Simulation summary

Q: What does OFR2 give for Ag$_{3}$BiSe$_{4}$ (C2/m, No. 12) (remark: doubtful: it includes the strain energy of another functional's geometry)?
A: The E$_{f}$ is -0.18 eV/atom.

Q: What does DFT-PBEsol give for CdBe$_{4}$S$_{2}$Se$_{3}$ (I$\bar{4}$m2, No. 119)?
A: The E$_{f}$ is -0.80 eV/atom.

Task: estimate the SCAN result for PtPdPb$_{4}$ (P4/mmm, No. 123) (remark: doubtful: it includes the strain energy of another functional's geometry).
Answer: E$_{f}$ -0.20 eV/atom

Q: What does PET-OMAD-S (machine-learned potential) give for MgCu$_{2}$PbSe$_{4}$ (I$\bar{4}$, No. 82)?
A: The E$_{f}$ is -0.41 eV/atom.